Computed values

| compound | symmetry | functional | ΔEf [eV/atom] |
|---|---|---|---|
| Ti2MoAs5 | Cm, #8 | r²SCAN+rVV10 | -0.6 |
| SrAl2ZrO6 | P-1 | DFT (r2SCAN) | -3.4 |
| Mn4FeSiB2 | I4/mcm, #140 | DFT (r2SCAN) | -0.4 |
| Sr2MgAlN3 | P-1, #2 | DFT (r2SCAN) | -1.1 |
| Na2CeO3 | C2/c, #15 | hybrid DFT (HSE06) | -2.5 |
| Sr2FeAlO5 | Ima2, #46 | r²SCAN+U | -2.9 |
| PtInS4 | P21/m | r²SCAN+rVV10 | -0.5 |
| In2SnO5 | Cc, #9 | r²SCAN+rVV10 | -1.9 |
| Ir3O5 | Pmmm | DFT (r2SCAN) | -0.5 |
| Na3Ru3Mo5O24 | P1 | r²SCAN+U | -1.7 |
| Zr2OSe3 | Ibam, #72 | r²SCAN+rVV10 | -1.9 |
| Ho2CrO2S4 | P21/m, #11 | r²SCAN+rVV10 | -2.2 |
| Li2V(PO4)F2 | P21/m, #11 | r²SCAN+U | -2.8 |
| Fe5ZnAl9 | I4, #79 | DFT (r2SCAN) | -0.2 |
| Na3Si3N5 | P-1 | hybrid DFT (HSE06) | -0.8 |
| Li4Lu7HfTa4O23N | P1, #1 | DFT (r2SCAN) | -3.3 |
| Mo2Se5 | P1, #1 | r²SCAN+rVV10 | -0.6 |
| La2PdAg2Bi4 | P21/m | r²SCAN+rVV10 | -0.7 |
| MgNb2N4 | Cm, #8 | DFT (r2SCAN) | -1.1 |
| LiAlCl4 | P21/c, #14 | PBE0 | -1.8 |
| HgGa6GeAs8 | F-43m | DFT (r2SCAN) | -0.3 |
| LiScMg2Cr4Si4 | P4/nmm, #129 | DFT (r2SCAN) | -0.2 |
| TiMo2N4 | C2/m, #12 | DFT (r2SCAN) | -0.8 |
| BaMnCrO6 | P-1, #2 | r²SCAN+U | -2.2 |